{"formula": "α-cristobalite SiO₂(101) surface with a single-silanol density of 4.9 nm⁻²", "case": "reaction O-Hf(C5H5)(NMe2)2* + H2O + H2O → O-Hf(C5H5)(NMe2)(OH)* + HNMe2 + H2O (co-reactant's ligand exchange; following O-H* + HfCp(NMe2)3 → O-Hf(C5H5)(NMe2)2* + HNMe2; the grafted Hf is bonded to one O of the surface), 1.63 nm² cell", "xc": "RPBE//r2SCAN+rVV10", "remark": "r2SCAN+rVV10 missed its lab check on barriers", "activation barrier (from the adsorbed state) [eV]": 0.07, "transition-state energy (relative to the separated reactants) [eV]": 0.65, "reverse barrier (from the adsorbed products) [eV]": 0.93, "overall barrier (largest rise from any state to a later one, desorption included) [eV]": 0.65}